DFT-PBEsol gives Pd2HfAl (P4/mmm) a bulk modulus of 165 GPa.

LAK predicts that Cu3Li (Pm-3m) (sheared by +3.6% between the [110] and [001] axes) (remark: doubtful) has a density of states within about 0.2 eV of the Fermi level of 0.343 states/eV per atom and a mean Fermi velocity of 7.724 10⁵ m/s.

DFT-r2SCAN predicts that SnSc2P (R-3m) has an energy of formation of -1.18 eV per atom.

RS-DDH gives SrSnN2 (I-42d) a calculated band gap of 2.33 eV.

DFT-PBEsol predicts that InGa5AlSb7 (R3m) has a shear modulus (Hill average) of 27.59 GPa, a Young's modulus (Hill average) of 69.85 GPa, an elastic constant C11 of 89.98 GPa, an elastic constant C12 of 31.63 GPa, an elastic constant C13 of 26.80 GPa and an elastic constant C33 of 97.37 GPa.

CAM-B3LYP gives AlGaSrS4 (P4/nbm) a volume of 24.4 Å³ per atom.

vdW-DF3-opt1 gives LaAgPdAu (Pmmm) (on the lattice of LaRhPdAu) a density of states within about 0.2 eV of the Fermi level of 0.699 states/eV per atom and a mean Fermi velocity of 4.117 10⁵ m/s.

DFT (LDA) gives antifluorite Rh2As a density of states within about 0.2 eV of the Fermi level of 0.344 states/eV per atom and a mean Fermi velocity of 8.085 10⁵ m/s.